DFT results

[DFT-PBEsol] Th3Si2 (P4/mbm, #127), (101)-oriented surface, 7.3 Å slab: surface energy σ = 1.69 J/m²
[DFT-PBE] Cs2ZrPAs (Immm, #71), (100)-oriented surface, 10.4 Å slab: surface energy σ = 0.19 J/m²
[MEAM (force field)] CoCu2 (I4/mmm), (001) surface, 5.6 Å film: surface energy σ = 1.40 J/m²
[PET-OMat-S+D3(BJ) (machine-learned potential)] Na4MgTe2Cl2 (I4/mmm, #139), (100)-oriented surface, 11.8 Å slab: surface energy σ = 0.29 J/m²
[DFT-PBEsol] Mg5S3Se2 (Cm, #8), (010)-oriented surface, 8.2 Å slab: surface energy σ = 0.56 J/m²
[DFT (LDA)] AlInO3 (R3c, #161), (11-20)-oriented surface, 7.8 Å slab (remark: doubtful: it includes the strain energy of another functional's geometry): surface energy σ = 1.67 J/m²
[DFT-PBE] Li3As (P6/mmm, #191), (11-20)-oriented surface, 9.0 Å slab: surface energy σ = 0.50 J/m²
[revTPSS] Sc2GaN3 (P-3m1), (10-10) surface, 5.5 Å film (remark: doubtful: it includes the strain energy of another functional's geometry): surface energy σ = 2.20 J/m²